Computed values

Task: estimate the DFT (PBEsol) result for Ga4SiGeO2 in C2.
Answer: density of states within about 0.4 eV of the Fermi energy 0.113 states/eV per atom and mixing energy relative to Ga$_2$SiO and Ga$_2$GeO in the I-42d structure 0.409 meV atom⁻¹

Task: estimate the DFT-LDA result for Ni substituting for Pd (site 1 of 3) in Pd3CuSe6 in R3 (1 in 12).
Answer: density of states within about 0.4 eV of the Fermi energy 0.462 states/eV per atom

Q: What does optB88-vdW give for Hf$_4$Co$_7$Ge$_6$ in No. 229?
A: The density of states within about 0.4 eV of the Fermi energy is 0.524 states/eV per atom.

Q: What does SCAN+rVV10 give for a neutral V vacancy (14-fold site) in V5GaB2 in I4/mcm (32-atom cell)?
A: The density of states within about 0.4 eV of the Fermi energy is 0.534 states/eV per atom.

Q: What does r2SCAN meta-GGA give for a neutral Ir vacancy (10-fold site) in TiIrGe in No. 190 (supercell size: 36 atoms)?
A: The density of states within about 0.4 eV of the Fermi energy is 0.383 states/eV per atom.

Task: estimate the r2SCAN meta-GGA result for Sc$_3$CuCd$_3$Si$_2$ in No. 189.
Answer: density of states within about 0.4 eV of the Fermi energy 0.367 states/eV per atom

Q: What does vdW-DF2 give for Ag substituting for Cu in HfCu2 in P6/mmm (1 in 24)?
A: The density of states within about 0.4 eV of the Fermi energy is 0.551 states/eV per atom.

Task: estimate the DFT-LDA result for a F-on-N substitution (3-fold site) in hexagonal ditungsten trinitride (1-in-24 replacement).
Answer: density of states within about 0.4 eV of the Fermi energy 0.365 states/eV per atom

Q: What does r2SCAN+SOC give for Sc$_5$Ga$_2$Te in No. 69?
A: The density of states within about 0.4 eV of the Fermi energy is 1.091 states/eV per atom.

Q: What does r2SCAN+D3(BJ)-ATM give for Sc2BiSe in R-3m?
A: The density of states within about 0.4 eV of the Fermi energy is 0.482 states/eV per atom.

Q: What does DFT-LDA give for Hf substituting for Sc in Sc2RhGa8 in Cmmm (1 in 6)?
A: The density of states within about 0.4 eV of the Fermi energy is 0.330 states/eV per atom.

Task: estimate the r2SCAN meta-GGA result for a Pd-on-Mo substitution in A15 Mo$_3$Pt (dopant: Pd, 4.17%) (remark: doubtful).
Answer: density of states within about 0.4 eV of the Fermi energy 0.905 states/eV per atom

Task: estimate the r2SCAN meta-GGA result for a Si-on-Al substitution in NbNiAl$_2$ in No. 123 (1-in-16 replacement).
Answer: density of states within about 0.4 eV of the Fermi energy 0.377 states/eV per atom

Q: What does r2SCAN meta-GGA give for a Zr-on-Mn substitution in D019 Mn$_3$Ga (1-in-18 replacement) (remark: not the ground state)?
A: The density of states within about 0.4 eV of the Fermi energy is 0.789 states/eV per atom, the spin polarization P close to the Fermi level is -45.21 %, the net μ$_{spin}$ per cell is 56.39 μ_B and the maximum local spin moment is 3.638 μ_B.

Task: estimate the DFT-LDA result for a Ge-on-Ir substitution in L10 VIr (1-in-16 replacement).
Answer: density of states within about 0.4 eV of the Fermi energy 0.990 states/eV per atom

Q: What does HSE06 hybrid DFT give for a vanadium-on-Ga substitution in MAX-phase Ti$_2$GaC (1-in-8 replacement)?
A: The density of states within about 0.4 eV of the Fermi energy is 0.348 states/eV per atom, the spin polarization P close to the Fermi level is 3.40 %, the net μ$_{spin}$ per cell is 2.979 μ_B and the maximum local spin moment is 2.472 μ_B.

Q: What does DFT-LDA give for PtGaGe in No. 216?
A: The density of states within about 0.4 eV of the Fermi energy is 0.304 states/eV per atom.

Q: What does optB86b-vdW give for neutral Ge on the Rh site (site 2 of 3) in Sr$_2$MgRh$_4$Ge$_3$ in No. 115 (supercell size: 30 atoms)?
A: The density of states within about 0.4 eV of the Fermi energy is 0.468 states/eV per atom.

Q: What does HSE06 hybrid DFT give for neutral Ag on the Al site (site 1 of 2) in TiAgAl$_2$ in No. 119 (supercell size: 36 atoms)?
A: The density of states within about 0.4 eV of the Fermi energy is 0.600 states/eV per atom.

Task: estimate the HSE06 hybrid DFT result for Nb substituting for Ti (next to 8 Pt, 2 Ta and 2 Ti) in Ti2TaPt3 in Imma (1 in 12).
Answer: density of states within about 0.4 eV of the Fermi energy 0.596 states/eV per atom

Q: What does GFN1-xTB (tight binding) give for an Al-on-Ge substitution (site 3 of 7) in Ge$_7$C in No. 6 (1-in-28 replacement)?
A: The density of states within about 0.4 eV of the Fermi energy is 0.296 states/eV per atom.

Task: estimate the MS-B86bl result for a neutral W vacancy (14-fold site) in Ta$_2$VW$_3$ in No. 123 (supercell size: 24 atoms).
Answer: density of states within about 0.4 eV of the Fermi energy 0.870 states/eV per atom

Task: estimate the DFT (PBEsol) result for a neutral Zn vacancy in TaFe4Zn in F-43m (24-atom cell).
Answer: density of states within about 0.4 eV of the Fermi energy 0.793 states/eV per atom, spin polarization P close to the Fermi level -2.71 %, net μ$_{spin}$ per cell 21.68 μ_B and maximum local spin moment 1.582 μ_B

Q: What does r2SCAN+rVV10 give for ScNi4As2 in P42/mnm?
A: The density of states within about 0.4 eV of the Fermi energy is 0.698 states/eV per atom.

Task: estimate the DFT-LDA result for a Pb-on-Mg substitution (site 3 of 3) in Mg$_3$NbIr$_4$ in No. 123 (1-in-12 replacement).
Answer: density of states within about 0.4 eV of the Fermi energy 0.211 states/eV per atom

Q: What does HISS give for Ag substituting for Pd (14-fold site) in Mg2Pd5P2 in P4/mmm (1 in 20)?
A: The density of states within about 0.4 eV of the Fermi energy is 0.172 states/eV per atom.

Task: estimate the SOGGA result for a Zn-on-Ga substitution in MgZrGa$_2$ in No. 123 (1-in-16 replacement).
Answer: density of states within about 0.4 eV of the Fermi energy 0.322 states/eV per atom

Q: What does BEEF-vdW give for NiIn$_6$ in No. 123?
A: The density of states within about 0.4 eV of the Fermi energy is 0.492 states/eV per atom.

Task: estimate the DFT (PBEsol) result for neutral Ge on the Ru site in YbRu$_2$Ge$_2$ in No. 139 (supercell size: 25 atoms).
Answer: density of states within about 0.4 eV of the Fermi energy 2.691 states/eV per atom

Task: estimate the r2SCAN+rVV10 result for HfTe2 in P-3m1 (under -2.4% of biaxial strain in the (0001) plane) (remark: doubtful).
Answer: density of states within about 0.4 eV of the Fermi energy 0.234 states/eV per atom

Task: estimate the HISS result for a neutral O vacancy (site 2 of 3) in Sr$_2$CaNbO$_6$ in No. 14 (supercell size: 40 atoms).
Answer: density of states within about 0.4 eV of the Fermi energy 0.502 states/eV per atom

Task: estimate the HSE06 hybrid DFT result for AsTe in No. 225.
Answer: density of states within about 0.4 eV of the Fermi energy 0.454 states/eV per atom